Computed values

## AlBe₃LiO₅ (#156)
r²SCAN results
net magnetic moment: 0.00 μB/atom

## Al₅Ga₂Zn₂V₃ (#99)
r²SCAN results
net magnetic moment: 0.00 μB/atom